compound; symmetry; system; method; remark; indium-115 quadrupole coupling constant eQV_zz/h [MHz]; integrated spin magnetization in the atom's Voronoi volume [electrons]
bixbyite In2O3; Ia-3; F on O's site next to a vacancy of In, charge -1, spin 1/2, on the In site with 6 O at a mean 2.19 Å, about C1 symmetry, nucleus: In with 6 O at 2.13 to 2.26 Å, 4.76 Å from the atom with the most spin; r2SCAN on HSE06 geometries; this charge is never the stable one; -85.9; 0.001
ZnGaInO₄; #10; antimony-on-gallium substitution (Sb_Ga), Ga and Zn ordered in rows, charge +1, spin 1/2, about Cs symmetry, nucleus: In with 6 O at 2.15 to 2.27 Å, 3.78 Å from the atom with the most spin; PBEsol on HSE06 geometries; this charge is never the stable one; 204; 0.005